compound; space group; method; result; experiment
Ag2HgGeSe4; I-42m; DFT (r2SCAN); "theoretical density 6.28 g/cc; energy above the convex hull of competing phases 8 meV/atom; atomisation energy per atom 2.77 eV per atom"; -
FeNi8; P-31m; DFT (r2SCAN); "theoretical density 9.11 g/cc; energy above the convex hull of competing phases 17 meV/atom; atomisation energy per atom 4.70 eV per atom; D(EF) 0.92 per eV per atom"; -
P; C2/m; r2SCAN+D4; "theoretical density 1.97 g/cc; energy above the convex hull of competing phases 170 meV/atom"; P (white (cubic), I-43m): density 1.82 g/cm³
SiAsTe3; R-3; r2SCAN+rVV10; "theoretical density 5.43 g/cc; energy above the convex hull of competing phases 2 meV/atom; atomisation energy per atom 3.13 eV per atom"; -
LuMn2Si2; I4/mmm; DFT (r2SCAN); "theoretical density 7.46 g/cc; energy above the convex hull of competing phases -49 meV/atom; atomisation energy per atom 4.64 eV per atom; D(EF) 0.37 per eV per atom"; -
Y2PdSn; P2_1/m; r2SCAN+rVV10; "theoretical density 6.70 g/cc; energy above the convex hull of competing phases 23 meV/atom; atomisation energy per atom 5.06 eV per atom; D(EF) 0.23 per eV per atom"; -
Zn5Al2S8; I-4m2; DFT (r2SCAN); "theoretical density 3.52 g/cc; energy above the convex hull of competing phases 28 meV/atom; atomisation energy per atom 3.60 eV per atom"; -
ZnAs2 (zinc diarsenide); I4_1/amd; r2SCAN+rVV10; "theoretical density 5.31 g/cc; energy above the convex hull of competing phases 78 meV/atom; atomisation energy per atom 2.72 eV per atom; D(EF) 0.25 per eV per atom"; ZnAs2 (orthorhombic): density 5.08 g/cm³
Ni2V4O9; Cc; r2SCAN+U+rVV10; "theoretical density 5.24 g/cc; energy above the convex hull of competing phases 19 meV/atom"; -
K2LiGaF6; Fm-3m; DFT (r2SCAN); "theoretical density 3.59 g/cc; energy above the convex hull of competing phases -33 meV/atom; atomisation energy per atom 4.26 eV per atom"; -
Zr3ZnS; Cmcm; DFT (r2SCAN); "theoretical density 6.26 g/cc; energy above the convex hull of competing phases 8 meV/atom; atomisation energy per atom 5.18 eV per atom; D(EF) 0.86 per eV per atom"; -
TiHg; P4/mmm; DFT (r2SCAN); "theoretical density 11.09 g/cc; energy above the convex hull of competing phases -29 meV/atom; atomisation energy per atom 2.70 eV per atom; D(EF) 0.67 per eV per atom"; -